Calculated properties

- Sc$_2$MgSe (R-3m), (11-20)-oriented surface, slab thickness = 7.2 Å: DFT (LDA) work function 3.43 eV
- ordered Sc$_{0.625}$Al$_{0.375}$N (P4mm), neutral V$_\text{N}$ defect (site 5 of 6), periodic cell with 32 atoms: DFT-HSE06 (remark: doubtful) calculated widest band gap in the vicinity of the Fermi level 0.784 eV, net spin magnetisation per cell 0.000 μB, largest on-site spin moment 0.000 μB
- Pt$_2$CoRh$_6$ (C2/m), (100)-oriented surface, slab thickness = 5.4 Å: DFT-r2SCAN mean nearest-neighbor separation 2.595 Å, film thickness measured between the outermost atomic centers 4.559 Å, shortest interatomic distance 2.530 Å
- RhMn$_4$Ta (F-43m), Ti$_\text{Mn}$ defect, 1 out of 16: TM (remark: doubtful: the average over energy may be far from the value at the Fermi level itself, and can even change the other way) mean density of states in a window of roughly ±0.4 eV centred on E$_F$ 1.217 states/eV per atom
- Cu2CdSiSe4 (I-42m), Sb substituting for Se, 1 in 16: DFT-PBEsol calculated highest occupied to lowest unoccupied eigenvalue gap 0.000 eV
- In3AlAs4 (Amm2), Ga substituting for In (site 1 of 2), 1 in 12: DFT-PBEsol calculated highest occupied to lowest unoccupied eigenvalue gap 0.102 eV
- AlMg$_3$Sr$_4$ (P4/mmm), neutral V$_\text{Mg}$ defect (8-fold site), periodic cell with 32 atoms: HSEsol mean density of states in a window of roughly ±0.4 eV centred on E$_F$ 0.643 states/eV per atom
- Ag$_4$Pt$_7$ (C2/m), (100)-oriented surface, slab thickness = 8.9 Å: r2SCAN+SOC work function 4.67 eV